According to r²SCAN+rVV10, initially bare rutile GeO2(110), after adsorbing 1.9 HF per nm² (1.07 nm² cell) (remark: from a provisional projection; sensitive to the slab's thickness) has an average ICOHP of the H-O bonds for added H coordinated to 1 O of -9.13 eV and a mean hydrogen–oxygen bond order (ICOBI) for added hydrogen bound to 1 O of 0.76.